DFT results

formula; space group; case; theory; remark; result
TiSiO₄; Cmmm, orthorhombic; +0.8% (001) biaxial strain; SevenNet-0 (machine-learned potential); -; "elastic strain energy 1.400 meV atom⁻¹; average in-plane normal stress (+ tensile, − compressive) 2.974 GPa"
ordered Ge₀.₄Si₀.₆; R3m, rhombohedral; -2.4% (0001) biaxial strain; DFT (PBE); -; "elastic strain energy 15.35 meV atom⁻¹; average in-plane normal stress (+ tensile, − compressive) -4.947 GPa"
As4P3Br3; -; sheet, +2.4% uniaxial strain along a shortest lattice vector; PET-OMat-S (machine-learned potential); -; "elastic strain energy 3.303 meV atom⁻¹; 2D uniaxial stress σ (positive in tension) 0.933 N/m"
vacancy-ordered double perovskite Cs₂PbCl₆; -; +2.25% uniaxial strain parallel to [111]; MACE-MPA-0 (machine-learned potential); -; "elastic strain energy 0.662 meV atom⁻¹; uniaxial stress (tension positive) 0.262 GPa"
ordered W₀.₅Mo₀.₅S₂; -; two-dimensional structure, in-plane uniaxial ε = +0.75%, ⊥ shortest lattice translation; PET-MAD-S 1.6 (machine-learned potential); -; "elastic strain energy 0.673 meV atom⁻¹; 2D uniaxial stress σ (positive in tension) 0.968 N/m"
BaPSe₃; P2₁/c, monoclinic; ε = +1.6% along [001], all other strain components zero; PET-OMat-S (machine-learned potential); -; "elastic strain energy 1.124 meV atom⁻¹; uniaxial stress (tension positive) 0.724 GPa"
HfSnO₄; Cmmm, orthorhombic; ε = +1% along [001], all other strain components zero; PET-OMat-S (machine-learned potential); -; "elastic strain energy 1.607 meV atom⁻¹; uniaxial stress (tension positive) 4.028 GPa"
ordered W₀.₅Mo₀.₅Se₂; -; two-dimensional structure, in-plane εxx = εyy = +3%; GFN1-xTB (tight binding); -; "elastic strain energy 18.42 meV atom⁻¹; mean normal membrane stress (tension positive) 2.921 N/m"
rhombohedral CdTiO₃; -; (0001) plane strained biaxially by +2%, remaining dimensions unchanged; MACE-MPA-0 (machine-learned potential); -; "elastic strain energy 11.30 meV atom⁻¹; average in-plane normal stress (+ tensile, − compressive) 7.062 GPa"
ordered Ge₀.₅Si₀.₅O₂; Cmmm, orthorhombic; -2.4% uniaxial strain parallel to [100]; SevenNet-l3i5 (machine-learned potential); -; "elastic strain energy 7.711 meV atom⁻¹; uniaxial stress (tension positive) -11.99 GPa"
Li2PNO2; Cmc21; +1% biaxial strain in the (010) plane; r2SCAN meta-GGA; -; "elastic strain energy 1.288 meV atom⁻¹; average in-plane normal stress (+ tensile, − compressive) 2.145 GPa"
Y₄Ti₃SnO₁₄; R-3m, rhombohedral; strained +1.5% in shear between [1-100] and [11-20]; r2SCAN meta-GGA; -; "elastic strain energy 0.955 meV atom⁻¹; σ_shear 1.680 GPa"
ordered In₀.₅Ga₀.₅Se; I222, orthorhombic; (001) plane strained biaxially by +3.6%, remaining dimensions unchanged; DFT (PBEsol); -; "elastic strain energy 14.34 meV atom⁻¹; average in-plane normal stress (+ tensile, − compressive) 2.582 GPa"
WMo₂N₃; P-3m1, trigonal; -1.6% (0001) biaxial strain; PET-MAD-S 1.6 (machine-learned potential); -; "elastic strain energy 8.840 meV atom⁻¹; average in-plane normal stress (+ tensile, − compressive) -9.376 GPa"
Sr2TiNbO6; P4/mmm; +0.8% biaxial strain in the (110) plane; PET-OMat-S (machine-learned potential); -; "elastic strain energy 1.761 meV atom⁻¹; average in-plane normal stress (+ tensile, − compressive) 2.689 GPa"
WMo; Cmmm; +2% biaxial strain in the (100) plane; r2SCAN meta-GGA; doubtful: it includes the strain energy of another functional's geometry; elastic strain energy 7.949 meV atom⁻¹